Computed values

[r2SCAN+D3(BJ)] SrHfAs2O8 in P-3m1: calculated band-gap energy = 4.62 eV
[r2SCAN+D3(BJ)] triclinic CuAgCdSnS2Se2 in P1: calculated band-gap energy = 0.20 eV
[HSE06] tetragonal Ag2Cu in I4/mmm: calculated band-gap energy = 0.00 eV
[r²SCAN] RbScSe2 in R-3m: calculated band-gap energy = 1.78 eV
[GW (G0W0@HSE06)] cubic ordered Ge0.625Si0.375 in P-43m: calculated band-gap energy = 1.15 eV
[QSGW] rocksalt YN, uniaxially strained by +3% along [001]: calculated band-gap energy = 1.36 eV; vs observed: unstrained YN (Fm-3m): band gap = 1.5 eV
[r2SCAN+rVV10] tetragonal VCoGa2 in P4/mmm: calculated band-gap energy = 0.00 eV
[r²SCAN] orthorhombic BaSnSSe in Pmm2, in the unit cell of SrSnSSe: calculated band-gap energy = 0.26 eV
[DD-RSH-CAM+SOC] tetragonal Cs2VOF5 in I4mm: calculated band-gap energy = 8.68 eV
[HISS] chalcopyrite CuAlS2, biaxially strained by +3% in the (110) plane: calculated band-gap energy = 3.67 eV; vs observed: unstrained CuAlS2 (chalcopyrite, I-42d): band gap = 3.5 eV (298 K)
[PBEsol] Ba6STeSe4 in C2/m: calculated band-gap energy = 1.72 eV
[r²SCAN] CoPdGe4 in R-3m, -3% biaxial strain in the (0001) plane, other dimensions held: calculated band-gap energy = 0.00 eV